Computed values

r²SCAN+rVV10 gives C7H4O3S (P21/c, No. 14) a calculated E_gap of 3.4 eV. r²SCAN shifted to the HSE06 gap predicts that Cu2RhTeO6 (P-1, No. 2) has a refractive index at 589 nm in a direction 23° from the a axis of 2.15, a refractive index for 589 nm light polarised at an angle of 28° to the b-axis of 2.42 and a refractive index at 589 nm at 27° to the c axis of 2.70. r2SCAN gives La6Sb4O12Se3 (Fd-3m, No. 227) a calculated E_gap of 1.4 eV. r2SCAN gives BaPt2In5 (Immm) a ρλ along the worst axis of 29.6 ×10⁻¹⁶ Ω m². r²SCAN+rVV10 shifted to the HSE06 gap predicts that C12H13NO3S (P21, No. 4) has an energy at which direct absorption first reaches 1 per micrometre of 4.88 eV, a calculated absorption onset relative to the band gap of 0.00 eV, an energy at which direct absorption first reaches 10 per micrometre of 4.90 eV, an α_direct at λ = 589 nm of 0.00 per μm and a limiting efficiency of a 0.5-micrometre-thick solar cell based on the direct absorption spectrum of 0.0 %. r2SCAN gives CaRh4P2 (P42/mnm) a per-atom electron population of the occupied Rh(4d) states of 8.3, a Rh 4d-band center vs. E_F (occupied states) of -2.90 eV, a per-atom electron population of the occupied P(3p) states of 3.6 and a P 3p-band center vs. E_F (occupied states) of -5.08 eV. r²SCAN+rVV10 shifted to the HSE06 gap gives C6H4O2NI (P21) an energy at which direct absorption first reaches 1 per micrometre of 3.14 eV, a calculated absorption onset relative to the band gap of 0.01 eV, an energy at which direct absorption first reaches 10 per micrometre of 3.90 eV, an α_direct at λ = 589 nm of 0.00 per μm and a limiting efficiency of a 0.5-micrometre-thick solar cell based on the direct absorption spectrum of 3.1 %. r2SCAN predicts that KPr(SO4)2 (P-1) has a mean atoms-in-molecules (AIM) basin volume for K of 18.2 Å3, a mean atoms-in-molecules (AIM) basin volume for Pr of 17.0 Å3, a mean atoms-in-molecules (AIM) basin volume for S of 3.4 Å3 and a mean atoms-in-molecules (AIM) basin volume for O of 14.8 Å3. r²SCAN+rVV10 gives Na2LiTlCl4 (Cmcm) a per-atom electron population of the occupied Tl(6s) states of 1.9, a centroid of the occupied Tl 6s PDOS (E_VBM = 0) of -2.72 eV, a per-atom electron population of the occupied Tl(6p) states of 0.7, a per-atom electron population of the occupied Cl(3p) states of 5.7 and a centroid of the occupied Cl 3p PDOS (E_VBM = 0) of -1.41 eV. r2SCAN predicts that ZnGa3Al4 (Imm2, No. 44) has a minimum Zn–Al interatomic distance of 2.59 Å, a minimum Zn–Ga interatomic distance of 2.59 Å and a minimum Ga–Al interatomic distance of 2.65 Å. r2SCAN predicts that HfTaN (P4/nmm, No. 129) has a CIELAB lightness of 78, a color coordinate a* of -1, a color parameter b* of 18 and a C* of 18. r2SCAN gives Ba2IrAgC (P4/mmm, No. 123) a ρλ along the worst axis of 41.1 ×10⁻¹⁶ Ω m².